DFT results

compound & system & functional & remark & result \\
\hline
F as an interstitial at the interface of PtSi(110) on Si(111) & 0.65×10¹⁴ per cm² & DFT-r2SCAN & another sort of site lies lower; a nearly equal site gives another shift; an idealized interface; this method failed its lab check & solute segregation energy ΔE$_{seg}$ referenced to a bulk-like site in Si -1.67 eV; energy to transfer the dopant from the PtSi interior to the interface -2.71 eV; dopant-induced shift of the electron Schottky barrier 0.05 eV \\
hexagonal V$_{2}$AlC(0001)/orthorhombic Y$_{3}$TaO$_{7}$(110) interface & - & r2SCAN+rVV10 & - & shortest interatomic distance across the interface 1.97 angstrom; interface dipole 2.39 eV \\
In0.1875Ga0.8125Sb/In0.0625Ga0.9375Sb on GaSb(001) & - & HSE06 with spin–orbit coupling & - & conduction-band offset (second layer minus the first layer) 0.030 eV; valence-band offset (first layer minus the second layer) 0.044 eV; calculated band gap of the first layer 0.425 eV; calculated band gap of the second layer 0.499 eV \\
C2/c Y2MoO6(100) on R-3m CdCN2(01-12) & - & r2SCAN+rVV10 & - & work of separation W$_{sep}$ 0.85 J/m^2; shortest interatomic distance across the interface 2.24 angstrom; interface dipole 0.74 eV \\
Ni$_{3}$Si/6H-SiC(0001) & - & r2SCAN with HSE06 band edges & this method failed its lab check & Schottky barrier to the conduction band 1.35 eV; Schottky barrier to the valence band 1.56 eV \\
hexagonal WS$_{2}$(0001)/rhombohedral RbDyS$_{2}$(0001) interface & - & r2SCAN+rVV10 & - & work of separation W$_{sep}$ 0.27 J/m^2; shortest interatomic distance across the interface 3.44 angstrom; interface dipole 2.47 eV \\
PtTe/AlN(0001) & - & r2SCAN with HSE06 band edges & this method failed its lab check & Schottky barrier to the conduction band 2.82 eV; Schottky barrier to the valence band 2.79 eV \\
SiO$_{2}$(amorphous)/HfO$_{2}$(largely crystalline) with a layer of WO_x containing 3.6×10¹⁴ cations/cm² & - & r2SCAN with HSE06's opening & a learned potential made the glass; this method failed its lab check & calculated VBM-to-CBM gap of the slab 3.970 eV \\